Computed values

Formula, Symmetry, System, Functional, Remark, Result
As₅Bi₃Te₆, Pm, +2% biaxial strain in the (001) plane, MACE-MPA-0+D3(BJ) (machine-learned potential), -, ΔE vs. the undeformed cell 3.737 meV per atom; half-trace of the in-plane stress tensor (compression negative) 1.067 GPa
NiPtTa, C2/m, at 3 GPa, BLYP, "doubtful: the average over energy may be far from the value at the Fermi level itself, and can even change the other way", density of states within about 0.4 eV of the Fermi energy 0.495 states/eV per atom